Calculated properties

According to r2SCAN, PbB$_{2}$SiO$_{6}$ (R-3) (remark: without LO-TO splitting) has a maximum zone-center phonon frequency (no LO-TO splitting) of 1257 1/cm.